Computed values

r²SCAN predicts that Ac2PbTe (space group R-3m) has a crystal density of 8.14 g cm⁻³, a ΔE vs. competing phases of -15 meV atom⁻¹, a cohesive energy (E_coh) of 4.38 eV per atom and a N(E_F) of 0.10 per eV per atom.

r²SCAN gives K2SnO3 (space group Pnma) a crystal density of 3.88 g cm⁻³, a ΔE vs. competing phases of -22 meV atom⁻¹ and a cohesive energy (E_coh) of 4.03 eV per atom. Experimentally, it has a density of 3.83 g/cm³ (X-ray density, X-ray diffraction).

r²SCAN predicts that YNi2Si2 (space group I4/mmm) has a crystal density of 5.89 g cm⁻³, a ΔE vs. competing phases of -69 meV atom⁻¹, a cohesive energy (E_coh) of 5.43 eV per atom and a N(E_F) of 0.58 per eV per atom.

r2SCAN+rVV10 predicts that BiCuTe2 (space group P3m1) has a crystal density of 7.53 g cm⁻³, a ΔE vs. competing phases of 43 meV atom⁻¹ and a cohesive energy (E_coh) of 3.07 eV per atom.